rhombohedral TiAlO₃ (R3̄, rhombohedral), +0.5% biaxial strain parallel to (0001) / r2SCAN+D3(BJ)-ATM / electronic DOS in a window of about ±0.2 eV centered on the Fermi energy 0.393 states/eV per atom / spin polarisation of the electronic states near the Fermi level 100 % / largest on-site spin moment 0.731 μ_B / energy relative to the unstrained structure 0.695 meV per atom / average in-plane stress (σxx + σyy)/2 (tensile > 0) 2.267 GPa
orthorhombic HfTa₂WC₄ (Pmm2, orthorhombic) / r2SCAN meta-GGA / electronic DOS in a window of about ±0.2 eV centered on the Fermi energy 0.292 states/eV per atom
tetragonal SrZrSb (I4/mmm, tetragonal) / r2SCAN meta-GGA / electronic DOS in a window of about ±0.2 eV centered on the Fermi energy 0.923 states/eV per atom
monoclinic Hg₄S₂SeTe (C2/m, monoclinic), lattice parameters set to Pb₄S₂SeTe values / DFT-LDA (remark: doubtful: a control may not isolate what it is meant to, or may not be quite as described) / electronic DOS in a window of about ±0.2 eV centered on the Fermi energy 0.434 states/eV per atom
orthorhombic IrPdO₄ (Cmmm, orthorhombic), +2.25% biaxial strain parallel to (001) / HSE06 hybrid DFT / electronic DOS in a window of about ±0.2 eV centered on the Fermi energy 0.122 states/eV per atom / spin polarisation of the electronic states near the Fermi level -25.73 % / largest on-site spin moment 0.605 μ_B / energy relative to the unstrained structure 13.44 meV per atom / average in-plane stress (σxx + σyy)/2 (tensile > 0) 8.797 GPa
monoclinic vanadium(II) sulfide (VS) (Cm, monoclinic) / HSE06 hybrid DFT (remark: doubtful: a missing or small moment may come from starting with too little spin, or none) / electronic DOS in a window of about ±0.2 eV centered on the Fermi energy 0.184 states/eV per atom / average vF 2.172 10⁵ m/s
cubic ZrTaZn₄ (F4̄3m, cubic) / r2SCAN+rVV10 / electronic DOS in a window of about ±0.2 eV centered on the Fermi energy 0.906 states/eV per atom
orthorhombic Ti₃HfC₂N₂ (Cmmm, orthorhombic), lattice parameters set to Ti₃NbC₂N₂ values / r2SCAN+SOC / electronic DOS in a window of about ±0.2 eV centered on the Fermi energy 0.303 states/eV per atom